Calculated properties

With r2SCAN with independent particles and r2SCAN's gap, where absorption reaches 1 per μm, we obtain for Na5As2H (Amm2) a threshold energy hν for an absorption coefficient of 1 per micron of 1.03 eV.
Calculations on Cs2InBiH2 (Imm2) with r2SCAN+rVV10 with independent particles and r2SCAN+rVV10's gap, where absorption reaches 1 per μm (remark: by direct transitions alone, 0.12 eV above the indirect gap) yield a threshold energy hν for an absorption coefficient of 1 per micron of 1.61 eV.
With r2SCAN+rVV10 with independent particles and HSE06's gap, where absorption reaches 1 per μm, we obtain for Ge2ICl3 (Pm) a threshold energy hν for an absorption coefficient of 1 per micron of 3.34 eV.
With r2SCAN with independent particles and rev-vdW-DF2's gap, where absorption reaches 1 per μm, we obtain for Mg2In2Te5 (P-3m1) (remark: by direct transitions alone, 0.49 eV above the indirect gap) a threshold energy hν for an absorption coefficient of 1 per micron of 0.80 eV.